Calculated properties

According to DD-RSH-CAM, a Cu dopant on a Si site in zinc-blende Ge0.5Si0.5 has a d_min(Cu–Ge), q = +1 of 2.36 Å, an off-center displacement of Cu (charge state +1) of 0.09 Å, a d_min(Cu–Ge), q = 0 of 2.33 Å, an off-center displacement of Cu (charge state 0) of 0.02 Å, a d_min(Cu–Ge), q = -1 of 2.30 Å and an off-center displacement of Cu (charge state -1) of 0.01 Å.